Simulation summary

Within transition-state theory on optB88-vdW//r2SCAN+rVV10, the reaction Ru(PhEt)(Et-chd·H)* + H2 → RuH(PhEt)(Et-chd·H)* + H* (with that H on an atom that held the fragment) on a-HfO2 (OH coverage 6.7 nm⁻²) after O-H(surf) + Ru(PhEt)(Et-chd)(g) → O-Ru(PhEt)(Et-chd·H)(surf) (in-plane cell area 1.19 nm², pressure of the gas 10 Pa) (remark: not checked against measurements; a lower path may exist; one patch of a glass that a learned potential made; the precursor's own reaction is doubtful; with estimated vibrations) is found to have a log10(k/s⁻¹) from the adsorbed state at 250 °C of 0.0.